formula, symmetry, method, crystallographic density Dx [g/cc], formation energy with respect to competing phases [meV/atom], cohesive energy [eV/atom]
Cu2MgGeSe2S2, C2, DFT (r2SCAN), 4.44, 29, 3.69
NaGe3SbTe5, Cm, r2SCAN+rVV10, 5.80, 34, 3.09